| Crystal | Case | Method | Remark | Result |
|---|---|---|---|---|
| gas-phase reaction AlMe2F → AlMeF + Me | - | a collision-limit estimate on PBE0-D3(BJ) | not checked against measurements | log10 of an upper bound on the high-pressure rate constant in s⁻¹ at 200 °C -19.3; log10 of an upper bound on the high-pressure rate constant in s⁻¹ at 300 °C -12.8; log10 of an upper bound on the high-pressure rate constant in s⁻¹ at 400 °C -8.3 |
| gas-phase reaction Sc(vinyl)3 → Sc(vinyl)2 + vinyl | - | a collision-limit estimate on ωB97M(2)//PBE0-D3(BJ) | not checked against measurements | log10 of an upper bound on the high-pressure rate constant in s⁻¹ at 200 °C -20.7; log10 of an upper bound on the high-pressure rate constant in s⁻¹ at 300 °C -13.8; log10 of an upper bound on the high-pressure rate constant in s⁻¹ at 400 °C -9.0 |
| gas-phase reaction [Sn(OMe)2]2 → 2 Sn(OMe)2 | - | a collision-limit estimate on r²SCAN-D4//PBE0-D3(BJ) | not checked against measurements | log10 of an upper bound on the high-pressure rate constant in s⁻¹ at 200 °C 1.5; log10 of an upper bound on the high-pressure rate constant in s⁻¹ at 300 °C 4.6; log10 of an upper bound on the high-pressure rate constant in s⁻¹ at 400 °C 6.8 |
| gas-phase reaction Si(SiH3)(OMe)3 → Si(SiH3)(OMe)2 + OMe | - | a collision-limit estimate on PBE0-D3(BJ) | not checked against measurements | log10 of an upper bound on the high-pressure rate constant in s⁻¹ at 200 °C -31.3; log10 of an upper bound on the high-pressure rate constant in s⁻¹ at 300 °C -22.5; log10 of an upper bound on the high-pressure rate constant in s⁻¹ at 400 °C -16.2 |
| gas-phase reaction [SnI2]2 → 2 SnI2 | - | a collision-limit estimate on r²SCAN-D4//PBE0-D3(BJ) | not checked against measurements | log10 of an upper bound on the high-pressure rate constant in s⁻¹ at 200 °C 7.7; log10 of an upper bound on the high-pressure rate constant in s⁻¹ at 300 °C 9.7; log10 of an upper bound on the high-pressure rate constant in s⁻¹ at 400 °C 11.2 |
| gas-phase reaction SnHEt3 → SnHEt2 + Et | - | a collision-limit estimate on ωB97M-V//PBE0-D3(BJ) | not checked against measurements | log10 of an upper bound on the high-pressure rate constant in s⁻¹ at 200 °C -9.7; log10 of an upper bound on the high-pressure rate constant in s⁻¹ at 300 °C -4.5; log10 of an upper bound on the high-pressure rate constant in s⁻¹ at 400 °C -0.9 |
| the gas-phase reaction MgCl(NHtBu) → MgCl + NHtBu | - | a collision-limit estimate on CCSD(T)//PBE0-D3(BJ) | not checked against measurements | log10 of an upper bound on the high-pressure rate constant in s⁻¹ at 200 °C -17.7; log10 of an upper bound on the high-pressure rate constant in s⁻¹ at 300 °C -11.3; log10 of an upper bound on the high-pressure rate constant in s⁻¹ at 400 °C -6.9 |
| gas-phase reaction [CaMe2]2 → 2 CaMe2 | - | a collision-limit estimate on r²SCAN-D4//PBE0-D3(BJ) | not checked against measurements | log10 of an upper bound on the high-pressure rate constant in s⁻¹ at 200 °C -6.2; log10 of an upper bound on the high-pressure rate constant in s⁻¹ at 300 °C -1.9; log10 of an upper bound on the high-pressure rate constant in s⁻¹ at 400 °C 1.1 |
| gas-phase reaction [CuF]2 → 2 CuF | - | a collision-limit estimate on CCSD(T)//PBE0-D3(BJ) | not checked against measurements; a large T1 diagnostic | log10 of an upper bound on the high-pressure rate constant in s⁻¹ at 200 °C -5.6; log10 of an upper bound on the high-pressure rate constant in s⁻¹ at 300 °C -1.8; log10 of an upper bound on the high-pressure rate constant in s⁻¹ at 400 °C 0.8 |
| gas-phase reaction Cr(CO)5(PF3) → Cr(CO)4(PF3) + CO | - | a collision-limit estimate on r²SCAN-D4//PBE0-D3(BJ) | not checked against measurements | log10 of an upper bound on the high-pressure rate constant in s⁻¹ at 200 °C -3.5; log10 of an upper bound on the high-pressure rate constant in s⁻¹ at 300 °C 0.2; log10 of an upper bound on the high-pressure rate constant in s⁻¹ at 400 °C 2.8 |
| gas-phase reaction AsF2 → AsF + F | - | a collision-limit estimate on CCSD(T)//PBE0-D3(BJ) | not checked against measurements | log10 of an upper bound on the high-pressure rate constant in s⁻¹ at 200 °C -31.7; log10 of an upper bound on the high-pressure rate constant in s⁻¹ at 300 °C -23.3; log10 of an upper bound on the high-pressure rate constant in s⁻¹ at 400 °C -17.5 |
| gas-phase reaction Ga(iPrCp)3 → Ga(iPrCp)2 + iPrCp | - | a collision-limit estimate on ωB97M(2)//PBE0-D3(BJ) | not checked against measurements; a species has a lower, rearranged form | log10 of an upper bound on the high-pressure rate constant in s⁻¹ at 200 °C -7.0; log10 of an upper bound on the high-pressure rate constant in s⁻¹ at 300 °C -1.8; log10 of an upper bound on the high-pressure rate constant in s⁻¹ at 400 °C 1.8 |
| gas-phase reaction Mo(CO)5(PH3) → Mo(CO)5 + PH3 | - | a collision-limit estimate on CCSD(T)//PBE0-D3(BJ) | not checked against measurements | log10 of an upper bound on the high-pressure rate constant in s⁻¹ at 200 °C 0.7; log10 of an upper bound on the high-pressure rate constant in s⁻¹ at 300 °C 3.5; log10 of an upper bound on the high-pressure rate constant in s⁻¹ at 400 °C 5.4 |
| gas-phase reaction TaF3 → TaF2 + F | - | a collision-limit estimate on PBE0-D3(BJ) | not checked against measurements; a ground state's spin is unsure | log10 of an upper bound on the high-pressure rate constant in s⁻¹ at 200 °C -49.0; log10 of an upper bound on the high-pressure rate constant in s⁻¹ at 300 °C -37.5; log10 of an upper bound on the high-pressure rate constant in s⁻¹ at 400 °C -29.4 |
| the gas-phase reaction Se(iBu)2 → Se(iBu) + iBu | - | a collision-limit estimate on CCSD(T)//PBE0-D3(BJ) | not checked against measurements | log10 of an upper bound on the high-pressure rate constant in s⁻¹ at 200 °C -9.6; log10 of an upper bound on the high-pressure rate constant in s⁻¹ at 300 °C -4.3; log10 of an upper bound on the high-pressure rate constant in s⁻¹ at 400 °C -0.6 |
| gas-phase reaction Cu(acac)(PF3) → Cu(acac) + PF3 | acac: acetylacetonato | a collision-limit estimate on r²SCAN-D4//PBE0-D3(BJ) | not checked against measurements | log10 of an upper bound on the high-pressure rate constant in s⁻¹ at 200 °C -1.7; log10 of an upper bound on the high-pressure rate constant in s⁻¹ at 300 °C 1.7; log10 of an upper bound on the high-pressure rate constant in s⁻¹ at 400 °C 4.1 |
| gas-phase reaction Ru(CO)4(thf) → Ru(CO)4 + THF | thf: tetrahydrofuran | a collision-limit estimate on CCSD(T)//PBE0-D3(BJ) | not checked against measurements | log10 of an upper bound on the high-pressure rate constant in s⁻¹ at 200 °C 11.7; log10 of an upper bound on the high-pressure rate constant in s⁻¹ at 300 °C 12.9 |
| gas-phase reaction Pd(allyl)2 → Pd(allyl) + allyl | - | a collision-limit estimate on CCSD(T)//PBE0-D3(BJ) | not checked against measurements; the program warned about an electronic state | log10 of an upper bound on the high-pressure rate constant in s⁻¹ at 200 °C -15.0; log10 of an upper bound on the high-pressure rate constant in s⁻¹ at 300 °C -8.8; log10 of an upper bound on the high-pressure rate constant in s⁻¹ at 400 °C -4.5 |
| gas-phase reaction [Zr(NHMe)4]2 → 2 Zr(NHMe)4 | - | a collision-limit estimate on r²SCAN-D4//PBE0-D3(BJ) | not checked against measurements | log10 of an upper bound on the high-pressure rate constant in s⁻¹ at 200 °C 6.7; log10 of an upper bound on the high-pressure rate constant in s⁻¹ at 300 °C 9.3; log10 of an upper bound on the high-pressure rate constant in s⁻¹ at 400 °C 11.2 |
| gas-phase reaction Ir(iPr-amd)(cod) → Ir(cod) + iPr-amd | cod: 1,5-cyclooctadiene, iPr-amd: N,N'-diisopropylacetamidinato | a collision-limit estimate on PBE0-D3(BJ) | not checked against measurements | log10 of an upper bound on the high-pressure rate constant in s⁻¹ at 200 °C -28.6; log10 of an upper bound on the high-pressure rate constant in s⁻¹ at 300 °C -19.7; log10 of an upper bound on the high-pressure rate constant in s⁻¹ at 400 °C -13.5 |
| gas-phase reaction Ge(NMe2)2(OiPr)2 → Ge(NMe2)(OiPr)2 + NMe2 | - | a collision-limit estimate on ωB97M-V//PBE0-D3(BJ) | not checked against measurements | log10 of an upper bound on the high-pressure rate constant in s⁻¹ at 200 °C -13.7; log10 of an upper bound on the high-pressure rate constant in s⁻¹ at 300 °C -7.7; log10 of an upper bound on the high-pressure rate constant in s⁻¹ at 400 °C -3.5 |
| gas-phase reaction CaBr2 → CaBr + Br | - | a collision-limit estimate on r²SCAN-D4//PBE0-D3(BJ) | not checked against measurements | log10 of an upper bound on the high-pressure rate constant in s⁻¹ at 200 °C -31.4; log10 of an upper bound on the high-pressure rate constant in s⁻¹ at 300 °C -23.0; log10 of an upper bound on the high-pressure rate constant in s⁻¹ at 400 °C -17.2 |
| gas-phase reaction ScCp2(NEt2) → ScCp2 + NEt2 | - | a collision-limit estimate on CCSD(T)//PBE0-D3(BJ) | not checked against measurements | log10 of an upper bound on the high-pressure rate constant in s⁻¹ at 200 °C -15.3; log10 of an upper bound on the high-pressure rate constant in s⁻¹ at 300 °C -9.0; log10 of an upper bound on the high-pressure rate constant in s⁻¹ at 400 °C -4.6 |
| gas-phase reaction GaMe3(NCMe) → GaMe3 + MeCN | NCMe: acetonitrile | a collision-limit estimate on ωB97M-V//PBE0-D3(BJ) | not checked against measurements | log10 of an upper bound on the high-pressure rate constant in s⁻¹ at 200 °C 12.8 |
| gas-phase reaction Sn(SH)4 → Sn(SH)3 + SH | - | a collision-limit estimate on PBE0-D3(BJ) | not checked against measurements | log10 of an upper bound on the high-pressure rate constant in s⁻¹ at 200 °C -12.5; log10 of an upper bound on the high-pressure rate constant in s⁻¹ at 300 °C -7.2; log10 of an upper bound on the high-pressure rate constant in s⁻¹ at 400 °C -3.5 |
| gas-phase reaction SiF3(NCO) → SiF3 + NCO | - | a collision-limit estimate on CCSD(T)//PBE0-D3(BJ) | not checked against measurements | log10 of an upper bound on the high-pressure rate constant in s⁻¹ at 200 °C -40.7; log10 of an upper bound on the high-pressure rate constant in s⁻¹ at 300 °C -30.4; log10 of an upper bound on the high-pressure rate constant in s⁻¹ at 400 °C -23.1 |
| gas-phase reaction BMe2(NEt2) → BMe(NEt2) + Me | - | a collision-limit estimate on r²SCAN-D4//PBE0-D3(BJ) | not checked against measurements | log10 of an upper bound on the high-pressure rate constant in s⁻¹ at 200 °C -24.4; log10 of an upper bound on the high-pressure rate constant in s⁻¹ at 300 °C -16.8; log10 of an upper bound on the high-pressure rate constant in s⁻¹ at 400 °C -11.5 |
| gas-phase reaction MoMeCl5 → MoCl5 + Me | - | a collision-limit estimate on ωB97M-V//PBE0-D3(BJ) | not checked against measurements; at the collision or kT/h limit | log10 of an upper bound on the high-pressure rate constant in s⁻¹ at 200 °C 13.0; log10 of an upper bound on the high-pressure rate constant in s⁻¹ at 300 °C 13.1 |
| gas-phase reaction SnF4 → SnF3 + F | - | a collision-limit estimate on ωB97M(2)//PBE0-D3(BJ) | not checked against measurements | log10 of an upper bound on the high-pressure rate constant in s⁻¹ at 200 °C -31.4; log10 of an upper bound on the high-pressure rate constant in s⁻¹ at 300 °C -22.9; log10 of an upper bound on the high-pressure rate constant in s⁻¹ at 400 °C -16.8 |
| the gas-phase reaction AlBr3(NH2Me) → AlBr3 + MeNH2 | - | a collision-limit estimate on ωB97M(2)//PBE0-D3(BJ) | not checked against measurements | log10 of an upper bound on the high-pressure rate constant in s⁻¹ at 200 °C -0.6; log10 of an upper bound on the high-pressure rate constant in s⁻¹ at 300 °C 2.7; log10 of an upper bound on the high-pressure rate constant in s⁻¹ at 400 °C 5.0 |
| gas-phase reaction ScCl3(OH2) → ScCl3 + H2O | - | a collision-limit estimate on CCSD(T)//PBE0-D3(BJ) | not checked against measurements | log10 of an upper bound on the high-pressure rate constant in s⁻¹ at 200 °C 2.5; log10 of an upper bound on the high-pressure rate constant in s⁻¹ at 300 °C 4.9; log10 of an upper bound on the high-pressure rate constant in s⁻¹ at 400 °C 6.5 |
| the gas-phase reaction BCl2(NHEt) → BCl2 + NHEt | - | a collision-limit estimate on PBE0-D3(BJ) | not checked against measurements | log10 of an upper bound on the high-pressure rate constant in s⁻¹ at 200 °C -39.3; log10 of an upper bound on the high-pressure rate constant in s⁻¹ at 300 °C -29.0; log10 of an upper bound on the high-pressure rate constant in s⁻¹ at 400 °C -21.8 |